When BiNbO4 [C2/c] is calculated with DFT-PBEsol, the lowest Γ-point phonon frequency excluding acoustic modes (imaginary reported as negative) is 76.17 cm^-1, the mean high-frequency relative permittivity is 6.906 and the static refractive index n(0) averaged over directions is 2.628.
We ran DFT-r2SCAN on FeRu3Ga12 [Amm2] and found that its volume is 17 Å3/atom.
When RaSnF6 [R-3] is calculated with DFT-PBEsol, the Hill shear modulus is 21.84 GPa, the Hill Young's modulus E_H is 53.59 GPa, the elastic tensor component C11 is 63.70 GPa, the elastic tensor component C12 is 13.56 GPa and the elastic tensor component C13 is 11.78 GPa.
We ran PET-OMat-S+D3(BJ) (machine-learned potential) on NaLi3Cu4S4 [C2/m] (remark: doubtful: it relaxed to a cell whose proportions differ from the given one's by over 8%) and found that its E_form is -0.8 eV/atom.
We ran AM05 on Y2RhAuAl4 [Amm2] and found that its electronic DOS in a window of about ±0.2 eV centered on the Fermi energy is 0.481 states/eV per atom.
We ran revTPSS on TiVBr6 [P-31m] and found that its magnetic moment per atom is 0.0 μB/atom.
We ran DFT-HSE06 on BaSb2Al2O7 [R32] ([11-20] axis strained uniaxially by +1.2%) and found that its calculated energy band gap is 4.5 eV.
We ran DFT-PBEsol on Ag2Cu2TiS4 [I-42m] (remark: without LO-TO splitting) and found that its highest Γ-point phonon frequency is 429 cm^-1.
We ran DFT-r2SCAN on SrCaHgP2 [Cmc2_1] and found that its volume is 25 Å3/atom.
When In4GaNAs4 [I-4] is calculated with r²SCANh, the volume is 24 Å3/atom.
When Mg2Cd4S3Se3 [P3m1] is calculated with DFT-r2SCAN, the lowest Γ-point phonon frequency excluding acoustic modes (imaginary reported as negative) is 24.41 cm^-1, the mean high-frequency relative permittivity is 5.173 and the static refractive index n(0) averaged over directions is 2.275.
When PdNb2S4Se2 [C2/m] is calculated with r²SCAN+D3(BJ), the density ρ is 5.304 g/cm3, the nearest-neighbor distance averaged over all atoms is 2.425 Å, the lattice constant a is 12.14 Å, the lattice parameter b is 3.301 Å, the cell length c is 9.951 Å and the lattice parameter β (conventional cell) is 114.8 deg.